First-principles data

[PBEsol] YPd2Si (10-10) surface (space group P63/mmc), 14.7 Å thin film: DOS within ~0.2 eV of E_F = 0.460 states/eV per atom
[vdW-DF-cx] Ti2Au (001) surface (space group I4/mmm), 22.3 Å thin film: DOS within ~0.2 eV of E_F = 1.028 states/eV per atom
[vdW-DF-cx] TiNbRu3Al (space group Amm2): DOS within ~0.2 eV of E_F = 0.208 states/eV per atom
[r2SCAN] AuCu2Zn (space group I-4m2): DOS within ~0.2 eV of E_F = 0.279 states/eV per atom, Fermi-surface average of v_F = 11.73 10⁵ m/s
[HSE06] MgB (11-20) surface (space group R-3m), 7.8 Å thin film: DOS within ~0.2 eV of E_F = 0.233 states/eV per atom
[HSE06] YRh2GaSi (space group P4/nmm): DOS within ~0.2 eV of E_F = 0.469 states/eV per atom
[LDA] AgZn4 (space group Immm), (001) surface, 6.8 Å film: DOS within ~0.2 eV of E_F = 0.361 states/eV per atom
[TM] ScZr2N3 (space group P-3m1), (10-10) surface, 11.1 Å film: DOS within ~0.2 eV of E_F = 0.374 states/eV per atom
[HSE06] ordered Ba0.75Sr0.25 (001) surface (space group Cmcm), 6.8 Å thin film: DOS within ~0.2 eV of E_F = 1.034 states/eV per atom
[r2SCAN+SOC] RuPt (space group R-3m): DOS within ~0.2 eV of E_F = 0.928 states/eV per atom, Fermi-surface average of v_F = 5.205 10⁵ m/s
[HSEsol] ScAu (110) surface (space group Pm-3m), 19.0 Å thin film: DOS within ~0.2 eV of E_F = 0.581 states/eV per atom
[HSE12] CoNi2Zn (space group I4/mmm), (100) surface, 7.1 Å film (remark: doubtful: the cells may be in different spin or electronic states, so their differences needn't come from the stated change): DOS within ~0.2 eV of E_F = 0.221 states/eV per atom, spin polarisation of the electronic states near the Fermi level = 18.65 %, highest spin moment of any atom = 2.086 Bohr magnetons
[MVS] BaPtIn2 (001) surface (space group Cmcm), 12.0 Å thin film: DOS within ~0.2 eV of E_F = 0.533 states/eV per atom
[N12] Mn3Ga2Al2 (100) surface (space group C2/m), 12.1 Å thin film: DOS within ~0.2 eV of E_F = 0.708 states/eV per atom, spin polarisation of the electronic states near the Fermi level = -15.54 %, highest spin moment of any atom = 3.043 Bohr magnetons
[r2SCAN] Nb5Co (space group Cmmm): DOS within ~0.2 eV of E_F = 0.868 states/eV per atom
[MS-B86bl] SrMgAg5 (100) surface (space group I-4m2), 10.8 Å thin film: DOS within ~0.2 eV of E_F = 0.409 states/eV per atom
[PBEsol] La8PtAu2, (110)-oriented film, thickness: approx. 10 Å, indexing: ordered cell: DOS within ~0.2 eV of E_F = 1.369 states/eV per atom
[HSEsol+SOC] Ca2Ag (100) surface (space group I4/mcm), 14.8 Å thin film: DOS within ~0.2 eV of E_F = 0.666 states/eV per atom
[HSE06] perovskite YbVO3 (001) surface, 10.3 Å thin film: DOS within ~0.2 eV of E_F = 0.241 states/eV per atom
[r2SCAN+rVV10] Ta4Nb5Rh (110) surface (space group P4/mmm), 9.2 Å thin film: DOS within ~0.2 eV of E_F = 1.073 states/eV per atom
[r2SCAN-L] ScPt2Zn2Ga2 (space group R-3m): DOS within ~0.2 eV of E_F = 0.460 states/eV per atom
[PBEsol] Sc2ZrNiAu2Al3 (010) surface (space group Amm2), 18.7 Å thin film: DOS within ~0.2 eV of E_F = 0.594 states/eV per atom
[r2SCAN+SOC] Zr3Ta2AlC2 (11-20) surface (space group P3m1), 4.7 Å thin film: DOS within ~0.2 eV of E_F = 0.832 states/eV per atom
[r2SCAN] CeCoGeH (space group P4/nmm): DOS within ~0.2 eV of E_F = 0.976 states/eV per atom
[LDA] ordered InAs0.4Sb0.6 (100) surface (space group C2/m), 11.9 Å thin film (remark: doubtful: the cells may differ in a second way, such as a distortion that only some of them made, so their differences needn't come from the stated change): DOS within ~0.2 eV of E_F = 0.362 states/eV per atom
[OFR2] CaRuCoAs2 (100) surface (space group I-4m2), 7.9 Å thin film: DOS within ~0.2 eV of E_F = 0.654 states/eV per atom
[r2SCAN] FeCoPt2 (space group I4/mmm): DOS within ~0.2 eV of E_F = 0.425 states/eV per atom, Fermi-surface average of v_F = 5.705 10⁵ m/s, spin polarisation of the electronic states near the Fermi level = -30.41 %, highest spin moment of any atom = 3.284 Bohr magnetons
[HSE06] HfCo4As2 (100) surface (space group P42/mnm), 10.4 Å thin film: DOS within ~0.2 eV of E_F = 0.148 states/eV per atom, spin polarisation of the electronic states near the Fermi level = 23.71 %, highest spin moment of any atom = 2.186 Bohr magnetons
[HSE06] HfNi2B2 (space group I4/mmm), (100) surface, 5.1 Å film: DOS within ~0.2 eV of E_F = 0.545 states/eV per atom
[WC] MgNiSi (space group P4/nmm): DOS within ~0.2 eV of E_F = 0.512 states/eV per atom, polycrystalline shear modulus in the Voigt-Reuss-Hill approximation = 45.99 GPa, Hill-averaged Young's modulus = 119.3 GPa, second-order elastic constant C11 = 164.3 GPa, second-order elastic constant C12 = 44.17 GPa, second-order elastic constant C13 = 74.77 GPa
[HSE06] CoPt3Cu2 (110) surface (space group Pmm2), 8.7 Å thin film: DOS within ~0.2 eV of E_F = 0.328 states/eV per atom, spin polarisation of the electronic states near the Fermi level = -21.72 %, highest spin moment of any atom = 2.501 Bohr magnetons
[WC] InGeGaTe3 (space group P3m1): DOS within ~0.2 eV of E_F = 0.423 states/eV per atom